DFT results

When AlN (wurtzite), Sc content 25% of all cation sites, Sc in alternate (0001) layers only (homogeneous ferroelectric switching via the layered hexagonal (h-BN-like) state, Al₃₆Sc₁₂N₄₈ supercell, zero external stress) is calculated with PBEsol, the Psp (half the switching charge along c) is 118.3 μC/cm².